{"formula": "tetragonal Zr5AgIn2", "sg": "I4/mcm", "case": "(301) face", "xc": "r2SCAN meta-GGA", "vacuum work function [eV]": 3.8}
{"formula": "orthorhombic Mn2Fe7Si3", "sg": "Cmcm", "case": "(010) face", "xc": "r2SCAN meta-GGA", "vacuum work function [eV]": 4.3}